Calculated properties

Compound, Symmetry, Case, Functional, Result
monoclinic Cd₂BaK₂Te₄, "C2/m, #12", "(010) slab, 6.9 Å film", r²SCAN, ionisation energy 3.26 eV
tetragonal InZnLa₂, "P4/mmm, #123", "(110) slab, 8.0 Å film", r2SCAN+SOC, vacuum work function 3.20 eV